Calculated properties

crystal; symmetry; system; method; theoretical band gap [eV]
orthorhombic In3AlP2As2; Amm2, #38; Amm2 ordering, 42% unlike pairs; DFT-LDA; 0.36
W4SeS7; Cm; -; PBE0@PBE; 1.98